First-principles data

| Compound | System | Theory | Remark | Result |
|---|---|---|---|---|
| Sn-doped In2O3 (Ia-3, 6.25% of In sites substituted, 1.9×10²¹ cm⁻³) | periodically repeated neutral dopants, site with 6 O neighbors and point symmetry -3, r2SCAN lattice constants of the pristine host, no SOC | HSE06 on r²SCAN geometries | not checked against measurements; another form is close in energy, and other methods may prefer it | Fermi level above the conduction band edge (undoped host with as many electrons in rigid bands) 1.708 eV; density of states at the Fermi level (undoped host with as many electrons in rigid bands) 2.3e+21 per eV per cm³ |
| P6_3mc ZnO with a substitutional F_O concentration of 5.9×10²⁰ cm⁻³ (1.39% of O sites) | periodic neutral impurities, r2SCAN lattice of the undoped host, spin-orbit coupling neglected | DFT (r2SCAN) | not checked against measurements | Fermi level above the conduction band edge 0.863 eV |
| P-doped Ge (Fd-3m, 2.0×10²⁰ cm⁻³, 0.463 at.% substitutional P) | neutral dopants arranged periodically, fixed undoped r2SCAN cell, without spin-orbit interaction, E_c evaluated at L | LAK on r²SCAN geometries | not checked against measurements | Fermi level above the conduction band edge (undoped host with as many electrons in rigid bands) 0.194 eV; density of states at the Fermi level (undoped host with as many electrons in rigid bands) 1.6e+21 per eV per cm³ |
| P6_3mc ZnO with a substitutional Mo_Zn concentration of 8.8×10²⁰ cm⁻³ (2.08% of Zn sites) | periodic neutral impurities, r2SCAN lattice of the undoped host, spin-orbit coupling neglected | LAK on r²SCAN geometries | not checked against measurements | Fermi level above the conduction band edge (undoped host with as many electrons in jellium) 1.442 eV |
| Sn-doped InGaZnO4 (R3m, 6.25% of Ga sites, 7.7×10²⁰ cm⁻³) | crystal with separate Ga and Zn layers, neutral dopants in a periodic supercell, undoped r2SCAN lattice parameters, without SOC | TASK on r²SCAN geometries | not checked against measurements | Fermi level above the conduction band edge (undoped host with as many electrons in rigid bands) 0.918 eV; density of states at the Fermi level (undoped host with as many electrons in rigid bands) 1.5e+21 per eV per cm³ |
| InGaZnO4 (R3m) with Hf on 11.1% of the Zn sites (1.4×10²¹ cm⁻³) | crystal with Ga and Zn in separate layers, periodic array of neutral dopants, at the undoped r2SCAN lattice, no spin-orbit coupling | DFT (r2SCAN) | not checked against measurements | Fermi level above the conduction band edge (undoped host with as many electrons in rigid bands) 1.875 eV; density of states at the Fermi level (undoped host with as many electrons in rigid bands) 3.1e+21 per eV per cm³ |
| heavily As-doped Si3Ge (P-4m2) with 6.25% substitution on the Ge sublattice (7.5×10²⁰ cm⁻³) | neutral dopants arranged periodically in an ordered alloy, fixed undoped r2SCAN cell, without spin-orbit interaction | TASK on r²SCAN geometries | not checked against measurements; the sampled k-points may miss some valleys | Fermi level above the conduction band edge 0.513 eV |
| silicon-doped β-Ga2O3 (C2/m) at a doping level of 9.5×10²⁰ cm⁻³ (2.5% of the gallium sites) | r2SCAN cell dimensions of the dopant-free crystal, periodic neutral dopants on 4-coordinate sites with O ligands, spin-orbit effects excluded | LAK on r²SCAN geometries | not checked against measurements | Fermi level above the conduction band edge 1.015 eV |
| InGaZnO4 (R3m) with Ge on 25% of the In sites (3.1×10²¹ cm⁻³) | crystal with Ga and Zn in separate layers, periodic array of neutral dopants, at the undoped r2SCAN lattice, no spin-orbit coupling | TASK on r²SCAN geometries | not checked against measurements | Fermi level above the conduction band edge (undoped host with as many electrons in rigid bands) 1.899 eV; density of states at the Fermi level (undoped host with as many electrons in rigid bands) 3.3e+21 per eV per cm³ |
| Ge-doped InGaZnO4 (R3m, 6.25% of Ga sites, 7.7×10²⁰ cm⁻³) | crystal with separate Ga and Zn layers, neutral dopants in a periodic supercell, undoped r2SCAN lattice parameters, without SOC | TASK on r²SCAN geometries | not checked against measurements | Fermi level above the conduction band edge (undoped host with as many electrons in rigid bands) 0.918 eV; density of states at the Fermi level (undoped host with as many electrons in rigid bands) 1.5e+21 per eV per cm³ |
| Si-doped In2O3 (Ia-3, 6.25% of In sites substituted, 1.9×10²¹ cm⁻³) | periodically repeated neutral dopants, site with 6 O neighbors and point symmetry -3, r2SCAN lattice constants of the pristine host, no SOC | LAK on r²SCAN geometries | not checked against measurements; another form is close in energy, and other methods may prefer it | Fermi level above the conduction band edge 1.638 eV |
| F-43m SiGe host with antimony incorporated at 3.12% of the germanium lattice positions (7.3×10²⁰ cm⁻³) | neutral dopants arranged periodically in an ordered alloy, fixed undoped r2SCAN cell, without spin-orbit interaction | TASK on r²SCAN geometries | not checked against measurements | Fermi level above the conduction band edge 0.230 eV |
| InGaZnO4 (R3m) with Nb on 11.1% of the In sites (1.4×10²¹ cm⁻³) | crystal with Ga and Zn in separate layers, periodic array of neutral dopants, at the undoped r2SCAN lattice, site symmetry m, no spin-orbit coupling | LAK on r²SCAN geometries | not checked against measurements; another form is close in energy, and other methods may prefer it | Fermi level above the conduction band edge (undoped host with as many electrons in jellium) 1.312 eV |
| crystalline InGaZnO4 (R3m) at a substitutional La doping level of 3.1×10²¹/cm³ (Zn-site fraction 25%) | crystal with separate Ga and Zn layers, neutral dopants in a periodic supercell, undoped r2SCAN lattice parameters, without SOC | DFT (r2SCAN) | not checked against measurements | Fermi level above the conduction band edge 1.855 eV |
| Ge (Fd-3m) with P on 0.781% of the Ge sites (3.4×10²⁰ cm⁻³) | periodic array of neutral dopants, at the undoped r2SCAN lattice, no spin-orbit coupling, conduction band edge taken at L | HSE06 on r²SCAN geometries | not checked against measurements | Fermi level above the conduction band edge (undoped host with as many electrons in rigid bands) 0.293 eV; density of states at the Fermi level (undoped host with as many electrons in rigid bands) 2e+21 per eV per cm³ |
| Si3Ge in the P-4m2 structure with 4.17% Te occupancy of the Si sublattice (1.5×10²¹ cm⁻³) | ordered alloy, periodic array of neutral dopants, site beside 2 Si and 2 Ge, at the undoped r2SCAN lattice, site symmetry mm2, no spin-orbit coupling | HSE06 on r²SCAN geometries | not checked against measurements; another form is close in energy, and other methods may prefer it; the sampled k-points may miss some valleys | Fermi level above the conduction band edge (undoped host with as many electrons in jellium) 0.746 eV |
| P6_3mc ZnO with a substitutional Si_Zn concentration of 5.9×10²⁰ cm⁻³ (1.39% of Zn sites) | periodic neutral impurities, r2SCAN lattice of the undoped host, spin-orbit coupling neglected | LAK on r²SCAN geometries | not checked against measurements | Fermi level above the conduction band edge (undoped host with as many electrons in rigid bands) 1.181 eV; density of states at the Fermi level (undoped host with as many electrons in rigid bands) 2e+21 per eV per cm³ |
| crystalline InGaZnO4 (R3m) at a substitutional Hf doping level of 1.4×10²¹/cm³ (In-site fraction 11.1%) | ordered uncharged dopants of point symmetry m, crystal with separate gallium and zinc layers, r2SCAN-optimized lattice of the undoped material, spin-orbit effects ignored | HSE06 on r²SCAN geometries | not checked against measurements; another form is close in energy, and other methods may prefer it | Fermi level above the conduction band edge 1.322 eV |